Rb3K2CuAsP [R3m]; r2SCAN+D4+SOC; calculated bandgap energy: 1.3 eV
cubic intermetallic MgYScAl(1 1 0) slab [F4̄3m], 10.0-Å-thick slab; HSE06 hybrid DFT; calculated bandgap energy: 0.0 eV